DFT-PBE gives PbPdO2 in Imma a bulk modulus B of 84 GPa.

r2SCAN+rVV10 gives Rb2PtTe2 in Immm a bulk modulus B of 27 GPa.

DFT-r2SCAN gives OsReO6 in Fm-3m, no. 225 a bulk modulus B of 257 GPa.

DFT-r2SCAN gives Li2PdO2 in I4/mmm, no. 139 a bulk modulus B of 91 GPa.

DFT-r2SCAN gives V2Be3Si in Cmcm, no. 63 a bulk modulus B of 186 GPa.

DFT-r2SCAN gives EuTaWB6 in Imm2, no. 44 a bulk modulus B of 228 GPa.

DFT-r2SCAN predicts that Re2CoRuOs4 in Amm2, no. 38 has a bulk modulus B of 394 GPa.

DFT-r2SCAN predicts that LaRuRhP2 in P4/nmm, no. 129 has a bulk modulus B of 120 GPa.

r2SCAN+rVV10 predicts that CdCN2 in R-3m, no. 166 has a bulk modulus B of 103 GPa.

DFT-r2SCAN predicts that TaW6Ge in P4/mmm, no. 123 (NM calculation) has a bulk modulus B of 274 GPa.

DFT-r2SCAN predicts that SrLu2Al2O7 in I4/mmm, no. 139 has a bulk modulus B of 194 GPa.

DFT-r2SCAN gives Ti2VC3 in Immm, no. 71 a bulk modulus B of 282 GPa.

DFT-PBE gives ScZn2 in P6/mmm a bulk modulus B of 78 GPa.

r2SCAN+rVV10 gives Ba2HgSn in Fm-3m, no. 225 a bulk modulus B of 30 GPa.

DFT-r2SCAN gives KAuBr2 in Pa-3, no. 205 a bulk modulus B of 10 GPa.

DFT-r2SCAN predicts that LaCr2Si2C in P4/mmm, no. 123 (NM calculation) has a bulk modulus B of 163 GPa.

r2SCAN+rVV10 gives NaNi2AlO6 in Cm (no spin) a bulk modulus B of 90 GPa.

DFT-PBE predicts that spinel CuCo2O4 has a bulk modulus B of 196 GPa.

DFT-PBE gives rock-salt TmP a bulk modulus B of 91 GPa.

DFT-PBE gives ZrCo2Be in R-3m (no spin) a bulk modulus B of 121 GPa.

DFT-r2SCAN gives antifluorite Mg2Pb a bulk modulus B of 42 GPa. Experimentally, it has a bulk modulus of 38.6 GPa (Voigt average from measured stiffnesses).

DFT-r2SCAN gives CoGe2 in Cmce, no. 64 a bulk modulus B of 145 GPa.

DFT-r2SCAN gives rock-salt ScSb in Fm-3m (no spin) a bulk modulus B of 71 GPa. Experiment gives ScSb (Fm-3m) a bulk modulus of 58 GPa.

r2SCAN+rVV10 predicts that IrSiAs in Pmn21, no. 31 has a bulk modulus B of 187 GPa.

r2SCAN+rVV10 gives NaSmB4O8 in P21212 a bulk modulus B of 72 GPa.

DFT-r2SCAN gives Zr2Tl in I4/mcm, no. 140 a bulk modulus B of 104 GPa.

DFT-r2SCAN predicts that CsTiNbO5 in C2/m, no. 12 has a bulk modulus B of 75 GPa.

DFT-r2SCAN predicts that Mn5Ni3As4 in Pm, no. 6 has a bulk modulus B of 103 GPa.

r2SCAN+rVV10 predicts that n = 3 Ruddlesden–Popper Sr4Ti3O10 has a bulk modulus B of 167 GPa.

DFT-r2SCAN gives cubic TaC a bulk modulus B of 341 GPa. When it is measured, the bulk modulus is 330 GPa (298 K, isothermal).

r2SCAN+rVV10 predicts that ZnNiTe in F-43m has a bulk modulus B of 105 GPa.

DFT-PBE gives Na2TaSbO6 in Fm-3m a bulk modulus B of 175 GPa.